DD-RSH-CAM gives Sr at the Ag position (Sr_Ag) in delafossite AgRhO2 [No. 166] (remark: further charges may be stable) a transition level ε(0/+) measured from the VBM of 2.38 eV and a transition level ε(0/+) measured down from the CBM of 0.04 eV.
DFT (r2SCAN) predicts that a (011) slab of silver metagermanate (Ag2GeO3) [No. 19] (a half layer of Ag termination above Ag) has a surface formation energy of 0.68 J m-2.
DFT (r2SCAN) gives a (100) slab of ordered Mg1.5Zn0.5In [No. 123] (Zn (out of ZnIn2) termination above 2 Mg (out of 3 Mg) and ZnIn2) a workfunction of 4.01 eV.
r2SCAN with HSE06 band edges gives V on Ti's site in TiSn2O4 [P42/mbc] (in the growth that favours it most) a formation energy (charge +1, Fermi level at VBM) of -0.12 eV, a formation energy (charge 0, Fermi level at VBM) of 0.18 eV and a formation energy (charge -1, Fermi level at VBM) of 1.08 eV.
hybrid DFT (HSE06) predicts that a (11-20) slab of ordered Mg0.5Cd0.5Te [No. 156] (MgCdTe2 termination above MgCdTe2, from the bulk band edges) has an ionization potential of 5.95 eV.
r2SCAN with HSE06 band edges gives a native N interstitial (N_i) in BaSi7N10 [No. 7] (in the growth that favours it most) a formation energy (charge +3, Fermi level at VBM) of 2.21 eV, a formation energy (charge +2, Fermi level at VBM) of 2.07 eV, a formation energy (charge +1, Fermi level at VBM) of 2.70 eV, a formation energy (charge 0, Fermi level at VBM) of 4.33 eV, a formation energy (charge -1, Fermi level at VBM) of 7.38 eV and a formation energy (charge -2, Fermi level at VBM) of 11.14 eV.
r2SCAN+rVV10 gives a (103) slab of α-lead monoxide (Pb termination above O) a mean in-plane tensile surface stress of 0.2 N/m.
r2SCAN+rVV10 predicts that a random solid solution of Mo(S1−xTex)2 (x = 0.1165) [No. 194] has a formation energy per atom of -0.90 eV per atom.
r2SCAN on a learned potential's paths predicts that Ba migration by the vacancy mechanism in BaPd2InGa [P4/nmm] (path: the easiest that leads in all three directions) has an energy barrier for 3D migration of 4.01 eV.
r2SCAN+U gives a (001) slab of double perovskite NiMnSc2O6 (a half layer of Sc2O2 termination above O) a local magnetic moment of the topmost Mn atoms of 2.60 Bohr magnetons and a local magnetic moment of the topmost Ni atoms of 1.59 Bohr magnetons.
DFT (r2SCAN) gives LaZnPO [No. 129] a formation energy per atom of -2.09 eV per atom.
r2SCAN with HSE06 band edges gives N at the O position (N_O) in BaMgTe2O7 [No. 40] (site 4b at 0.25 0.49 0.96) a zero-phonon energy for hole capture at a centre of charge -1 of 2.18 eV, a relaxation energy E_rel (hole capture, initial charge -1) of 1.22 eV, a mean phonon energy ħω for hole capture at q = -1 of 48 meV, a Huang–Rhys factor S (lower bound, hole capture, q = -1) of 25.7, a classical hole capture barrier (q = -1) of 0.19 eV and a PL band maximum ħω_max for radiative capture of a VBM hole in charge state -1 of 0.96 eV.
r2SCAN with HSE06 band edges gives Eu on Ag's site in cubic Ag2O [Pn-3m] (remark: further charges may be stable) a no. of unpaired electrons for defect charge +2 of 6, a no. of unpaired electrons for defect charge +1 of 7 and a no. of unpaired electrons for defect charge 0 of 8.
DFT (r2SCAN) gives the (10-11) surface of BaMg2 [P63/mmc] (ending in Mg over Mg and Mg and, on the other side, ending in Ba over Ba and 2 Mg) an average surface energy of 0.59 J m-2 and a directionally averaged mean tensile surface stress f of 0.3 N/m.
DFT (r2SCAN) gives an excess electron self-trapped as a small polaron in ZnGeAsP [No. 9] (remark: no self-trapped carrier was found) a self-trapping energy EST of 0.00 eV.
r2SCAN with HSE06 band edges predicts that a native Ag interstitial (Ag_i) in silver tantalate (AgTaO3) [No. 167] (remark: further charges may be stable) has a no. of unpaired electrons for defect charge +3 of 0.00, a no. of unpaired electrons for defect charge +2 of 1 and a no. of unpaired electrons for defect charge +1 of 0.00.
r2SCAN with HSE06 band edges gives a Se antisite on the Zn site (Se_Zn) in ordered ZnTe0.2Se0.8 [No. 119] (site 4e at 0 0 0.19) a transition level ε(+/2+) measured from the VBM of 0.06 eV, a transition level ε(+/2+) measured down from the CBM of 2.01 eV, a transition level ε(0/+) measured from the VBM of 0.36 eV, a transition level ε(0/+) measured down from the CBM of 1.71 eV, a transition level ε(2-/0) measured from the VBM of 1.60 eV and a transition level ε(2-/0) measured down from the CBM of 0.46 eV.
r2SCAN with HSE06 band edges predicts that S vacancy in MgZnSeS [R3m] (in the growth that favours it most) (remark: further charges may be stable) has an E_form (EF at midgap) of 2.22 eV.
r2SCAN+rVV10 predicts that a (110) slab of stannite Cu2ZnSiTe4 (Cu2Te2 termination above ZnSiTe2, from the bulk band edges) has an ionization potential of 5.24 eV.
hybrid DFT (HSE06) gives F at the O position (F_O) in Li7NbO6 [No. 146] (site 9b at 0.05 0.68 0.1) (remark: The perfect crystal gains by a distortion that a defect or a carrier set off in another calculation, so it is probably unstable at 0 K, and these numbers are for the undistorted form) a transition level ε(0/+) measured from the VBM of 4.21 eV and a transition level ε(0/+) measured down from the CBM of 1.15 eV.
DFT (r2SCAN) gives a (001) slab of Ba2SmCu3O6 [No. 123] (Ba termination above O) a workfunction of 2.69 eV.
hybrid DFT (HSE06) gives a N–vacancy defect pair (N_Si–Vac_Si) in diamond cubic elemental silicon an E_bind for Fermi level at the valence band maximum (positive means attraction) of 1.91 eV, an E_bind for Fermi level in the middle of the gap (positive means attraction) of 2.42 eV and an E_bind for neutral defects (positive means attraction) of 2.42 eV.
hybrid DFT (HSE06) predicts that the (110) surface of BaAl2Te4 [P4/nbm] (ending in half a plane of Ba over Te, from the bulk band edges) has a CBM depth below vacuum of 1.98 eV.
DFT (r2SCAN) predicts that a random solid solution of Cu2Cd0.5Fe0.5GeSe4 [No. 121] has an alloy formation energy relative to the end members of 2.4 meV atom⁻¹, an interaction parameter of mixing Ω_mix of 0.077 eV per shared site, a net magnetic spin moment μ_spin of 0.00 μB/atom, a theoretical density of 5.57 g/cc and a relative excess volume V^E/V_Vegard of -0.1 %.